Simulation summary

Q: What does transition-state theory on r2SCAN+rVV10 give for the reaction C2H5O* → C2H5* + O* at a full inhibitor layer of ethanol (bound by EtOH → C2H5O* + ½ H2; 6.7 per nm²) on bare TiN(100) (1.78 nm² cell) (remark: this method missed its lab check on layers' densities and losses; the products may lie far above their lowest places; with estimated vibrations)?
A: The log10 kr (reverse reaction, kr in s⁻¹) at 250 °C is 0.9.

Task: estimate the transition-state theory on r2SCAN+rVV10 result for the reaction C4H11O3Si* + H2 → Si(nBu)(OH)3 + H* at a full inhibitor layer of butyltrihydroxysilane (bound by Si(nBu)(OH)3 → SiC4H11O3* + ½ H2; 5.4 per nm²) on W(110) (clean surface) (cell footprint 1.48 nm², gas pressure set to 10 Pa) (remark: this method missed its lab check on layers' densities and losses; a higher saddle may lie on the way; may be too slow, as its settled product isn't used).
Answer: log10 kr (reverse reaction, kr in s⁻¹) at 250 °C 10.1 and log10 of the reactive sticking coefficient at 250 °C -18.3